| Formula | Space group | Case | Method | Result |
|---|---|---|---|---|
| PbSi3Ge4 | P3m1 | - | DFT (PBE) | mean density of states in a window of roughly ±0.4 eV centred on E_F 0.150 states/eV per atom |
| MnCu7Sb4 | Amm2 | +2% strain along [001], no Poisson relaxation | DFT (PBE) | magnetization M 0.27 μB/atom |
| CaCd2 | P6/mmm | - | DFT (PBE) | formation energy per atom -0.34 eV per atom |
| defect chalcopyrite cadmium selenogallate | - | - | PET-OMAD-S (machine-learned potential) | formation energy per atom -0.59 eV per atom |